First-principles data

According to r2SCAN, the O–B complex (O_i–B_Si) in Si (charge -1, C1 but nearly Cs symmetry, local vibrational mode: the 2nd highest of 5) has an isotope shift of the harmonic wavenumber (¹⁰B in place of ¹¹B at the defect's B) of 25.0 cm-1 and an isotope shift of the harmonic wavenumber (³⁰Si in place of ²⁸Si at a Si 1.62 Å from the defect's O) of -3.3 cm-1.

At the r2SCAN level, Mg on Hf's site next to interstitial H in monoclinic HfO2 in P21/c (charge -1, C1 symmetry, local vibrational mode: the highest of 3, mainly a stretch of O-H) (remark: rough, as the stretch pulls hard on its neighbours) shows an isotope shift of the harmonic wavenumber (D in place of the defect's H) of -859.0 cm-1, a harmonic H/D wavenumber ratio (D in place of the defect's H) of 1.371 and an isotope shift of the harmonic wavenumber (¹⁸O in place of ¹⁶O at an O 0.99 Å from the defect's H) of -10.8 cm-1.